DFT results

Formula, Space group, System, Method, Result
Bi1 F1 S1, Pmn2_1, -, vdW-DF-cx, calculated band gap 1.60 eV
antiperovskite Sc3InN, Pm-3m, -, PBEsol, ratio of the highest to the lowest resistivity by direction 1.00; phonon-limited resistivity at 300 K along the best direction 19.54 μΩ cm; resistivity at 300 K of a square wire 8 nm wide 44.4 μΩ cm
In2 Se1 Te1, R-3m, -, r2SCAN, magnetic moment 0.00 μB per atom
Cd3Po2S, Imm2, -, r2SCAN, formation energy -0.48 eV per atom
Li2 Pb1 Sn1 Te3, Pnma, -, r2SCAN+rVV10, volume 29.9 Å³ per atom
ScNiSi2, Cmcm, -, r2SCAN, width of the hyperbolic range of photon energy 0.00 eV; chroma C* 3; lightness L* 75; redness a* -3; yellowness b* 1; least plasma energy over polarisations 3.68 eV
B1 O3 Pb1 Rb1, P3, -, r2SCAN, magnetic moment 0.00 μB per atom
Rb2Sn2O3, Pmmn, -, HSE06, calculated band gap 1.91 eV
Cs2 F4 Sn1, Cmcm, -, r2SCAN, volume 25.2 Å³ per atom
Ga1 Li1 Mg2, I4/mmm, -, r2SCAN, width of the hyperbolic range of photon energy 0.00 eV; lightness L* 85; least plasma energy over polarisations 5.42 eV
Ga1 La1 Se2, R-3m, -, "r2SCAN, of the electrons alone, at long wavelengths", birefringence 0.004; refractive index 2.861
Cu2 Pt6 Re1, P-3m1, -, PBEsol, formation energy -0.11 eV per atom
Bi1 Cr1 Mn1 S4, P2/m, -, r2SCAN+rVV10, formation energy -0.64 eV per atom
Cl1 Se1 Sn1 Tl1, Pmmn, -, "r2SCAN, averaged at 300 K", mean hole mass 0.22 mₑ
Ca2 S4 Sn1, Ama2, -, a fit to the RPA's screening (on r2SCAN's bands), inverse range of the screening 1.25 Å⁻¹
C1 Nb2 Ti1, I4/mmm, "wavelength: 450, thickness: 10", "PBE, from the optical spectrum", plasma energy of the free electrons 4.16 eV